Simulation summary

We ran DFT-r2SCAN on a neutral silicon antisite on the lithium site in tetragonal Li$_2$BaSiTe$_4$ (No. 121) (32 atoms per supercell) and found that its computed widest gap near the Fermi level is 0.822 eV and its computed gap between filled and empty levels is 0.000 eV.